Computed values

- the aqueous cleavage of the Si-Cl bond of SiH3-Cl by F⁻, 3 further explicit waters, etchant at 1 mol/L, associative path: r2SCAN-D4/SMD//B3LYP-D4 (remark: this method missed its lab check; no saddle was found, so a constrained structure stands in for it; in ωB97M-V/SMD it lies below a neighboring minimum, so is no barrier from that side) relative Gibbs energy of TS1 (Si-F formation, 25 °C, separated reactants taken as zero) 27.3 kJ mol⁻¹
- oxidation of the Ge–Ge bond in the Ge model cluster Ge(OH)3-GeH3 by aqueous H2O2, 1 M etchant, +3 explicit H2O, multi-step oxidation: ωB97M-V/SMD//B3LYP-D4 (remark: this method missed its lab check; in ωB97M-V/SMD it lies below a neighboring minimum, so is no barrier from that side) relative Gibbs free energy of TS1 (Ge-O bond forming and 2 H transfers, 25 °C, separated reactants set to zero) 78.2 kJ mol⁻¹
- aqueous cleavage of the Ge-O bond of Ge(OH)3-OSiH3 (a cluster model of SiGe's oxide) by acetic acid, associative pathway, 3 additional explicit waters, etchant concentration 1 mol/L: ωB97M-V/C-PCM//B3LYP-D4 (remark: this method missed its lab check; in ωB97M-V/SMD it lies below a neighboring minimum, so is no barrier from that side) free energy of TS1 (Ge–O formation with H transfer) relative to the isolated reactants at 25 °C 37.9 kJ mol⁻¹
- aqueous cleavage of the Si-Br bond of Si(SiH3)3-Br (a cluster model of silicon after a halogen's etch) by water (helped by F⁻), associative pathway, 3 additional explicit waters, etchant concentration 1 mol/L: LC-ωPBE-D3(BJ)/SMD//B3LYP-D4 (remark: this method missed its lab check; no saddle was found, so a constrained structure stands in for it; in ωB97M-V/SMD it lies below a neighboring minimum, so is no barrier from that side) relative Gibbs energy of TS1 (Si-O formation, 25 °C, separated reactants taken as zero) 25.5 kJ mol⁻¹
- ethylenediamine-mediated hydrolysis of the Si–O linkage in the SiO2 model compound SiF3-OSiH3 under aqueous conditions, associative pathway, 3 additional explicit waters, etchant concentration 1 mol/L: LC-ωPBE-D3(BJ)/SMD//B3LYP-D4 (remark: this method missed its lab check; no saddle was found, so a constrained structure stands in for it; in ωB97M-V/SMD it lies below a neighboring minimum, so is no barrier from that side) free energy of TS1 (Si–O formation with H transfer) relative to the isolated reactants at 25 °C 30.2 kJ mol⁻¹
- the aqueous cleavage of the Ge-Ge bond of GeH(GeH3)2-GeH3 (a cluster model of germanium) by OH⁻, 3 further explicit waters, etchant at 1 mol/L, direct path with no adduct: r2SCAN-D4/SMD//B3LYP-D4 (remark: this method missed its lab check; no saddle was found, so a constrained structure stands in for it; in ωB97M-V/SMD it lies below a neighboring minimum, so is no barrier from that side) free energy ΔG at 25 °C of the first activated complex, in which Ge-O forms as Ge-Ge breaks, taking the separated reactants as zero 95.2 kJ mol⁻¹
- aqueous cleavage of the Si-N bond of Si(NHSiH3)3-NH2 (a cluster model of silicon nitride) by water (helped by NH4⁺), associative pathway, 3 additional explicit waters, etchant concentration 1 mol/L: PBE0-D3(BJ)/SMD//B3LYP-D4 (remark: this method missed its lab check; the vibrations don't confirm a saddle) free energy of TS1 (Si–O formation with H transfer) relative to the isolated reactants at 25 °C 57.2 kJ mol⁻¹
- Si(OH)F2-H oxidation at the Si-H bond (oxidant: HO2⁻, solvent: water), 1 M etchant, +3 explicit H2O, multi-step oxidation: ωB97M-V/C-PCM//B3LYP-D4 (remark: this method missed its lab check; the vibrations don't confirm a saddle) relative Gibbs energy of TS1 (Si-O formation, 25 °C, separated reactants taken as zero) 26.2 kJ mol⁻¹
- Si–O bond-breaking reaction of water with Si(OH)3-OSi(OH)3 (a cluster mimicking SiO2) promoted by F⁻(aq), associative pathway, 3 additional explicit waters, etchant concentration 1 mol/L: PBE0-D3(BJ)/SMD//B3LYP-D4 (remark: this method missed its lab check; in ωB97M-V/SMD it lies below a neighboring minimum, so is no barrier from that side) free energy of TS1 (Si–O formation with H transfer) relative to the isolated reactants at 25 °C 47.7 kJ mol⁻¹
- aqueous-phase hydrolysis of the Si-O linkage by water in the Si(OH)3-OSiH3 cluster representing SiO2, neat H₂O, associative path, 6 added explicit H₂O: ωB97M-V/C-PCM//B3LYP-D4 (remark: this method missed its lab check; in ωB97M-V/SMD it lies below a neighboring minimum, so is no barrier from that side) free energy of TS1 (Si–O formation with H transfer) relative to the isolated reactants at 25 °C 71.5 kJ mol⁻¹, relative free energy of the second transition structure (H transfer) at 25 °C, with the sum of the isolated reactants set to zero 78.0 kJ mol⁻¹, ΔG(TS3, Si–O cleavage) vs. separated reactants at 25 °C 72.3 kJ mol⁻¹
- cleavage of the Si–O bond by aqueous OH⁻ in the SiF3-OSiH3 cluster model of SiO2, associative pathway, 3 additional explicit waters, etchant concentration 1 mol/L: DLPNO-CCSD(T)/CBS//B3LYP-D4 plus ωB97M-V/SMD solvation (remark: this method missed its lab check; no saddle was found, so a constrained structure stands in for it; in ωB97M-V/SMD it lies below a neighboring minimum, so is no barrier from that side) free energy of TS1 (Si–O formation with H transfer) relative to the isolated reactants at 25 °C 36.2 kJ mol⁻¹
- Si–Si bond-breaking reaction in H2O solution between the F⁻ anion and an edge SiF2-Si unit of the H-saturated Si10 cage representing a silicon (100) facet, associative pathway, 3 additional explicit waters, etchant concentration 1 mol/L: LC-ωPBE-D3(BJ)/SMD//B3LYP-D4 (remark: this method missed its lab check; no saddle was found, so a constrained structure stands in for it; in ωB97M-V/SMD it lies below a neighboring minimum, so is no barrier from that side) relative Gibbs energy of TS1 (Si-F formation, 25 °C, separated reactants taken as zero) 33.4 kJ mol⁻¹
- aqueous cleavage of the Si-O bond of SiF3-OPO(OH)2 (a cluster model of phosphosilicate glass) by F⁻, associative pathway, 3 additional explicit waters, etchant concentration 1 mol/L: LC-ωPBE-D3(BJ)/SMD//B3LYP-D4 (remark: this method missed its lab check; no saddle was found, so a constrained structure stands in for it) relative Gibbs energy of TS1 (Si-O formation, 25 °C, separated reactants taken as zero) -21.0 kJ mol⁻¹
- aqueous cleavage of the Si-O bond of Si(OSi(OH)3)(OH)2-OSi(OH)3 (a cluster model of SiO2) by water, neat H₂O, associative path, 3 added explicit H₂O: r2SCAN-D4/SMD//B3LYP-D4 (remark: this method missed its lab check; in ωB97M-V/SMD it lies below a neighboring minimum, so is no barrier from that side) relative Gibbs free energy of TS1 (Si-O bond forming and 2 H transfers, 25 °C, separated reactants set to zero) 56.1 kJ mol⁻¹, relative free energy of the second transition structure (H transfer) at 25 °C, with the sum of the isolated reactants set to zero 62.4 kJ mol⁻¹
- aqueous cleavage of the Si-O bond of Si(CH2Cl)(OH)2-OSiH3 (a cluster model of a low-k film or a silane's monolayer) by acid hydrolysis with H3O⁺, associative pathway, 3 additional explicit waters, etchant concentration 1 mol/L: LC-ωPBE-D3(BJ)/SMD//B3LYP-D4 (remark: this method missed its lab check; in ωB97M-V/SMD it lies below a neighboring minimum, so is no barrier from that side; probably too high, as the hydronium must stay beside the bond) free energy of TS1 (Si–O formation with H transfer) relative to the isolated reactants at 25 °C 85.7 kJ mol⁻¹
- solution-phase Si-Si bond oxidation of SiH(SiH3)2-SiH3 (Si cluster model, oxidizer: H2O2, solvent: water), 1 M etchant, +3 explicit H2O, multi-step oxidation: PBE0-D3(BJ)/SMD//B3LYP-D4 (remark: this method missed its lab check; in ωB97M-V/SMD it lies below a neighboring minimum, so is no barrier from that side) relative Gibbs free energy of TS1 (Si-O bond forming and 2 H transfers, 25 °C, separated reactants set to zero) 93.1 kJ mol⁻¹
- Ge–Ge bond scission in GeH(GeH3)(SiH3)-GeH3 (SiGe cluster model) by aqueous F⁻, extra explicit H2O: 3, etchant: 1 mol/L, pathway: direct, no adduct: r2SCAN-D4/SMD//B3LYP-D4 (remark: this method missed its lab check; no saddle was found, so a constrained structure stands in for it) free energy ΔG at 25 °C of the first activated complex, in which Ge-F forms as Ge-Ge breaks, taking the separated reactants as zero 151.6 kJ mol⁻¹
- aqueous cleavage of the Si-O bond of SiF2-O in the ring SiF2O(SiH2O)3 (a cluster model of SiO2) by F⁻, associative pathway, 3 additional explicit waters, etchant concentration 1 mol/L: LC-ωPBE-D3(BJ)/SMD//B3LYP-D4 (remark: this method missed its lab check; in ωB97M-V/SMD it lies below a neighboring minimum, so is no barrier from that side) relative Gibbs energy of TS1 (Si-F formation, 25 °C, separated reactants taken as zero) 23.0 kJ mol⁻¹
- Si-H oxidation step for SiGe in aqueous PAA (peracetic acid) modeled with the SiH2(GeH3)-H cluster, 1 M etchant, +3 explicit H2O, multi-step oxidation: ωB97M-V/SMD//B3LYP-D4 (remark: this method missed its lab check; in ωB97M-V/SMD it lies below a neighboring minimum, so is no barrier from that side) relative Gibbs free energy of TS1 (Si-O bond forming and 2 H transfers, 25 °C, separated reactants set to zero) 86.0 kJ mol⁻¹
- rupture of the In–O linkage of In(OH)2(H2O)-OIn(OH)2(H2O) (a molecular model of In2O3) in water on attack by HO2⁻ (whose O–O linkage stays intact), 3 extra explicit H2O, [etchant] = 1 M, incoming ligand coordinates to the metal first: ωB97M-V/SMD//B3LYP-D4 (remark: this method missed its lab check; no saddle was found, so a constrained structure stands in for it; includes the metal's uptake of water; the metal may hold too few waters; forms with a further bridge, which can be much lower, were left out) relative Gibbs energy of TS1 (In-O formation, 25 °C, separated reactants taken as zero) -54.7 kJ mol⁻¹
- aqueous Si–Br bond cleavage in SiH3-Br by H2O with the assistance of HF, associative pathway, 3 additional explicit waters, etchant concentration 1 mol/L: ωB97M-V/SMD//B3LYP-D4 (remark: this method missed its lab check; no saddle was found, so a constrained structure stands in for it) relative Gibbs energy of TS1 (Si-O formation, 25 °C, separated reactants taken as zero) 30.0 kJ mol⁻¹
- Si–Br bond scission by HF2⁻(aq) in the Si(SiH3)3–Br cluster representing a halogen-etched Si surface, associative pathway, 3 additional explicit waters, etchant concentration 1 mol/L: ωB97M-V/SMD//B3LYP-D4 (remark: this method missed its lab check; no saddle was found, so a constrained structure stands in for it) relative Gibbs energy of TS1 (Si-F formation, 25 °C, separated reactants taken as zero) 28.7 kJ mol⁻¹, Gibbs energy at 25 °C of the second transition state, where the silicon–bromine bond breaks, referenced to infinitely separated reactants 25.3 kJ mol⁻¹
- the aqueous cleavage of the Si-O bond of Si(OSiH3)2(CH3)-OSiH3 (a cluster model of a low-k organosilicate) by H3PO4, 3 further explicit waters, etchant at 1 mol/L, associative path: LC-ωPBE-D3(BJ)/SMD//B3LYP-D4 (remark: this method missed its lab check; in ωB97M-V/SMD it lies below a neighboring minimum, so is no barrier from that side) relative Gibbs energy of TS1 (Si-O formation, 25 °C, separated reactants taken as zero) 78.5 kJ mol⁻¹
- aqueous cleavage of the Si-N bond of SiF2-NH in the ring SiF2NH(SiH2NH)2 (a cluster model of silicon nitride) by HF with H3O⁺, associative mechanism, 3 additional explicit waters, preformed etchant complex at 1 mol/L: r2SCAN-D4/SMD//B3LYP-D4 (remark: this method missed its lab check; in ωB97M-V/SMD it lies below a neighboring minimum, so is no barrier from that side) free energy of TS1 (Si–F formation with H transfer) relative to the isolated reactants at 25 °C 31.5 kJ mol⁻¹